We ran r2SCAN+U on monoclinic MgFeO(PO₄) in Cc and found that its shortest P–O bond length is 1.54 Å, its shortest Fe–O bond length is 1.87 Å and its shortest Mg–O bond length is 1.95 Å.

We ran r2SCAN+rVV10 on monoclinic C₁₅H₁₄O₃ in Pc and found that its shortest C–H bond length is 1.08 Å, its shortest C–O bond length is 1.24 Å and its C–C nearest-neighbor distance is 1.37 Å.

When monoclinic Sr₂AgPuO₆ in C2/m is calculated with r2SCAN+U, the shortest Pu–O bond length is 1.99 Å, the shortest Ag–O bond length is 2.31 Å and the shortest Sr–O bond length is 2.48 Å.

When Y2Al in Pnma is calculated with DFT-r2SCAN, the shortest Y–Al bond length is 3.07 Å.

When tetragonal Ca₃Au₂In in P4/mmm is calculated with DFT-r2SCAN, the shortest Ca–Au bond length is 3.11 Å and the shortest Ca–In bond length is 3.34 Å.

When RbNaLiBr3 in C2/m is calculated with r2SCAN+rVV10, the shortest Li–Br bond length is 2.46 Å, the shortest Na–Br bond length is 2.91 Å and the shortest Rb–Br bond length is 3.35 Å.

When monoclinic SrIn₂I₈ in C2/m is calculated with r2SCAN+rVV10, the shortest In–I bond length is 2.69 Å and the shortest Sr–I bond length is 3.27 Å.

We ran DFT-r2SCAN on monoclinic Ti₇Ga₃ in C2/m and found that its shortest Ti–Ga bond length is 2.73 Å and its Ti–Ti nearest-neighbor distance is 2.74 Å.

We ran DFT-r2SCAN on Nb4ZnSi in P4/mcc and found that its Si–Si nearest-neighbor distance is 2.56 Å, its Zn–Zn nearest-neighbor distance is 2.56 Å and its shortest Nb–Si bond length is 2.64 Å.

We ran DFT-r2SCAN on cubic NbNi₅ in F-43m and found that its Ni–Ni nearest-neighbor distance is 2.30 Å and its shortest Nb–Ni bond length is 2.71 Å.

When orthorhombic ordered BaIn₀.₂₅Ga₀.₇₅ in Pmm2 is calculated with DFT-r2SCAN, the Ga–Ga nearest-neighbor distance is 2.66 Å, the shortest In–Ga bond length is 2.77 Å, the shortest Ba–Ga bond length is 3.48 Å and the shortest Ba–In bond length is 3.62 Å.

We ran r2SCAN+rVV10 on orthorhombic NaU₂Se₆ in Immm and found that its Se–Se nearest-neighbor distance is 2.71 Å, its shortest U–Se bond length is 2.88 Å and its shortest Na–Se bond length is 3.13 Å.

When monoclinic RbHgPuTe₃ in P2₁/m is calculated with r2SCAN+rVV10, the shortest Hg–Te bond length is 2.78 Å, the shortest Pu–Te bond length is 3.12 Å and the shortest Rb–Te bond length is 3.60 Å.

When monoclinic Na₂TlPuCl₈ in P2/m is calculated with r2SCAN+rVV10, the shortest Tl–Cl bond length is 2.50 Å, the shortest Pu–Cl bond length is 2.65 Å and the shortest Na–Cl bond length is 2.71 Å.

We ran DFT-r2SCAN on tetragonal La₂TiPt₄Sn₃ in P-4m2 and found that its shortest Pt–Sn bond length is 2.61 Å, its shortest Ti–Pt bond length is 2.65 Å and its shortest La–Sn bond length is 3.44 Å.

When tetragonal HfNbSb in I4/mmm is calculated with DFT-r2SCAN, the shortest Hf–Sb bond length is 2.90 Å and the Nb–Nb nearest-neighbor distance is 2.92 Å.